Calculated properties

h-BN, complex of Mg on the B site and O on the N site, at the measured lattice, charge +1, spin 1/2, about Cs symmetry, nucleus: B with 3 N at 1.43 to 1.47 Å, 1.43 Å from the atom with the most spin, mean of 2 alike / HSE06 (remark: in a test radical the isotropic part was over 25% off the all-electron value) / ¹¹B Fermi contact term A_iso: -2.35 MHz / A_dip(¹¹B) (A∥ = A_iso + 2A_dip): 4.47 MHz